Calculated properties

Calculations on Cs6OCl4 (space group R-3c, no. 167) with r2SCAN yield an average sound velocity v_m of 1.58 km/s, a maximum speed of sound in any direction of 2.71 km/s, a slowest speed of sound in any crystal direction of 1.31 km/s, a characteristic acoustic impedance of the polycrystalline material of 9.2 MRayl and a minimum lattice thermal conductivity at 300 K (Cahill model) of 0.25 W/(m K).
With optB86b-vdW, we obtain for GeSiSe3 (space group C2/m, no. 12) an average sound velocity v_m of 1.99 km/s, a maximum speed of sound in any direction of 4.80 km/s, a slowest speed of sound in any crystal direction of 1.05 km/s, a characteristic acoustic impedance of the polycrystalline material of 14.6 MRayl and a minimum lattice thermal conductivity at 300 K (Cahill model) of 0.44 W/(m K).